## AlYCaSiO6(111) surface [#7]
r2SCAN meta-GGA results
surface energy per unit area: 1.36 J/m2

## Pt2ZnGa [Fm-3m], (110) surface
r2SCAN+rVV10 results
surface energy per unit area: 1.15 J/m2

## ZnSnB2O6(0001) surface [#148]
r2SCAN meta-GGA results
surface energy per unit area: 0.93 J/m2

## Mn-Ga-Sn compound MnGaSn [#139], (112) surface
r2SCAN meta-GGA results
surface energy per unit area: 0.84 J/m2

## Nd2Pt8Si [Amm2], (010) surface
r2SCAN meta-GGA results
surface energy per unit area: 1.76 J/m2

## SnAg2TeS2(121) surface [#44]
r2SCAN meta-GGA results
remark: may be polar
surface energy per unit area: 0.35 J/m2

## Th-Rh-Cd compound ThRhCd2 [#63], (130) surface
r2SCAN meta-GGA results
surface energy per unit area: 1.17 J/m2

## rubidium nickel gold oxide (Rb2NiAuO4) [#38], (010) surface
r2SCAN meta-GGA results
surface energy per unit area: 0.24 J/m2